First-principles data

Compound, Space group, Case, Functional, Remark, Result, experimental value
B-type scandium sesquioxide, -, "ε_[001] = +1.5%, uniaxial", HSE06+BSE, -, binding energy of the first direct exciton 0.658 eV; excitation energy of the lowest-lying bright excitonic state 5.001 eV; n(589 nm) with excitonic effects 2.197, unstrained Sc2O3 (Ia-3): refractive index = 1.91
Ba2La4SO7, "R3m, #160", under biaxial strain of +1.5% in the (0001) plane, PET-OMAD-S+D3(BJ) (machine-learned potential), without LO-TO splitting, highest phonon wavenumber at q = 0 (without LO–TO splitting) 482 cm-1, -
Be2Zn3Se4Te, "R3m, #160", under biaxial strain of -2% in the (11-20) plane, DFT-r2SCAN, without LO-TO splitting, highest phonon wavenumber at q = 0 (without LO–TO splitting) 557 cm-1, -
MgCdZnS3, "P63mc, #186", -, PET-OMAD-S (machine-learned potential), -, "lowest q = 0 optical phonon frequency ν_opt (minus sign if imaginary) 26.56 cm-1; directionally averaged lattice thermal conductivity κ_L at 300 K 8.943 W/(m K); lattice thermal conductivity perpendicular to the c axis at 300 K 9.644 W/(m K); phonon thermal conductivity along the c-axis at 300 K 7.541 W/(m K); mean phonon thermal conductivity κ_ph at 300 K, excluding phonon-isotope scattering 9.259 W/(m K)", -
In4P2AsSb, "P-4m2, #115", -, DFT-r2SCAN, -, ΔH_f -0.31 eV per atom, -
Mg2Zn2CdS2Te3, "Cm, #8", -, DFT-PBEsol, -, directionally averaged hole effective mass (harmonic mean) 0.442 mₑ; Hill shear modulus 17.86 GPa; Young's modulus (Voigt–Reuss–Hill average) 47.73 GPa; highest phonon frequency at q = 0 for the cell used in the calculation 341.9 cm-1; excess enthalpy over a mechanical mixture of Imm2 Mg2Cd3S2Te3 and Imm2 Mg2Zn3S2Te3 0.003 meV/atom; isotropic Poisson ratio (VRH) 0.336, -
LaHfNi2Ge2, "P-3m1, #164", -, DFT-PBEsol, -, ΔH_f -0.80 eV per atom, -
Li2Be2PSb, P4mm, -, PET-OMAD-S (machine-learned potential), -, second-order elastic constant C44 32.94 GPa; isotropic Poisson ratio (VRH) 0.278; longitudinal sound speed in the polycrystalline material 5.143 km/s; transverse acoustic velocity v_T in polycrystalline form 2.851 km/s; elastic Debye temperature θ_D 382.5 K, -
RbBiSeTe, R3m, -, DFT-PBEsol, doubtful, ε(0) 29.4, -
Sr2SeH2, I4/mmm, -, DFT-PBEsol, -, cell volume per atom 19.5 Å³ per atom, -
CaMgAu2, P4/mmm, +3.6% shear strain between [100] and [001], DFT-r2SCAN, -, DOS within ~0.2 eV of E_F 0.377 states/eV per atom; mean magnitude of the group velocity on the Fermi surface 8.678 10⁵ m/s; total energy per atom referenced to zero strain 2.097 meV/atom; shear stress σ_s 0.964 GPa, -
Al2GaP3, "R3, #146", -, PET-OMAD-S (machine-learned potential), -, cell volume per atom 20.4 Å³ per atom, -
Hf3Nb5Ru4, "I4/mmm, #139", "uniaxially strained by +2% along [001], zero transverse strain", DFT-HSE06, -, calculated bandgap energy 0.00 eV, -
B2GaAl2N5, I-4m2, -, DFT-r2SCAN, -, ΔH_f -0.99 eV per atom, -
PtPd2Al, Fmmm, -, DFT-HSE06, -, cell volume per atom 14.6 Å³ per atom, -
B3N2As, "I-4m2, #119", -, r2SCAN+rVV10, -, cell volume per atom 8.2 Å³ per atom, -
Rb2VBr4I2, "C2/m, #12", -, DFT-r2SCAN, without LO-TO splitting, highest phonon wavenumber at q = 0 (without LO–TO splitting) 255 cm-1, -
NaSnIrH6, "P3m1, #156", -, DFT-r2SCAN, -, average electron effective mass 0.67 mₑ, -
TaNbGe2Si2, "Amm2, #38", -, PET-MAD-S 1.6 (machine-learned potential), -, Hill shear modulus 132.2 GPa; Young's modulus (Voigt–Reuss–Hill average) 305.9 GPa; isotropic Poisson ratio (VRH) 0.156; longitudinal sound speed in the polycrystalline material 6.142 km/s; transverse acoustic velocity v_T in polycrystalline form 3.920 km/s; elastic Debye temperature θ_D 516.8 K, -
Ta2ZrC3, P4/nmm, -, WC, -, DOS within ~0.4 eV of E_F 0.289 states/eV per atom, -
Ti4O5, I4/m, -, DFT-PBEsol, -, DOS within ~0.2 eV of E_F 0.450 states/eV per atom, -
L12 Ni3Sn, -, "(001) plane strained biaxially by +3%, remaining dimensions unchanged", DFT-r2SCAN, without LO-TO splitting, highest phonon wavenumber at q = 0 (without LO–TO splitting) 230 cm-1, -
CaPtGeSi2, "I4mm, #107", -, DFT-PBEsol, -, DOS within ~0.2 eV of E_F 0.268 states/eV per atom; Hill shear modulus 39.78 GPa; Young's modulus (Voigt–Reuss–Hill average) 105.9 GPa; second-order elastic constant C11 146.6 GPa; second-order elastic constant C12 73.15 GPa; second-order elastic constant C13 82.99 GPa, -
ScSF, "Pnma, #62", -, DFT-r2SCAN, -, ρ_calc 3.282 g cm⁻³; mean nearest-neighbor separation 2.284 Å; lattice constant a 6.177 Å; lattice parameter b 3.677 Å; unit cell dimension c 8.557 Å; mean bond length between the Sc site and its 3 nearest neighbours 2.166 Å, -
Ca2MgSe3, "Immm, #71", -, MACE-MPA-0 (machine-learned potential), -, Hill shear modulus 32.56 GPa; Young's modulus (Voigt–Reuss–Hill average) 80.60 GPa; isotropic Poisson ratio (VRH) 0.238; longitudinal sound speed in the polycrystalline material 4.984 km/s; transverse acoustic velocity v_T in polycrystalline form 2.924 km/s; elastic Debye temperature θ_D 330.9 K, -
wurtzite InP, P63mc, -0.8% uniaxial strain along [11-20], DFT-HSE06, -, lowest q = 0 optical phonon frequency ν_opt (minus sign if imaginary) 55.57 cm-1, -
Ag2GeO3, Cc, -, PBE0, -, calculated bandgap energy 2.58 eV, Ag2GeO3 (phase not stated): band gap = 1.8 eV
CdBe2S2Se, "C222, #21", -, DFT-PBEsol, -, transverse acoustic velocity v_T in polycrystalline form 3.079 km/s; elastic Debye temperature θ_D 400.6 K, -
In4CN2O, "I-42m, #121", -, BLYP, -, cell volume per atom 17.3 Å³ per atom, -
SrTiF6, R-3, -, DFT-PBEsol, doubtful, average electron effective mass 4.87 mₑ, -
HgCdSn2Se4, "C2/m, #12", -, DFT-r2SCAN, -, lowest q = 0 optical phonon frequency ν_opt (minus sign if imaginary) -33.41 cm-1, -
lanthanum orthovanadate, "I41/a, #88", -, DD-r2SCANH+SOC, -, calculated minimum direct band gap 5.609 eV, -